Simulation summary

| Crystal | Symmetry | Theory | Remark | top zone-centre optical mode [cm⁻¹] |
|---|---|---|---|---|
| Pb3GeO5 | P21 | r²SCAN | without LO-TO splitting | 759 |
| δ-SrSiO3 | - | r²SCAN | without LO-TO splitting | 1036 |